Simulation summary

Formula	Space group	System	lab value	Functional	Result
SrMg2Ti2O7	Imm2	under an applied pressure of 4 GPa	-	r²SCAN	lattice constant a 3.941 Å; lattice constant b 16.39 Å; lattice constant c 4.009 Å; density 4.410 g/cm³; mean distance to the nearest neighbour 1.978 Å; shortest distance from Mg to its first shell of neighbours 1.988 Å
ordered Mg0.5Cd0.25Zn0.25O	P-4m2	under an applied pressure of 2 GPa	-	r²SCAN	lattice constant a 3.293 Å; lattice constant c 9.337 Å; density 4.764 g/cm³; mean distance to the nearest neighbour 1.991 Å; shortest distance from Mg to its first shell of neighbours 1.961 Å; longest distance from Mg to its first shell of neighbours 1.961 Å
InSn	P4/mmm	-	-	r²SCAN	lattice constant a 3.156 Å; lattice constant c 5.416 Å; density 7.186 g/cm³; mean distance to the nearest neighbour 3.156 Å
CrSi2	P6422	-	a = 4.42, c = 6.35 Å (C40), density 4910 kg/m³ (C40)	GGA-PBEsol	lattice constant a 4.367 Å; lattice constant c 6.316 Å; density 5.166 g/cm³; mean distance to the nearest neighbour 2.453 Å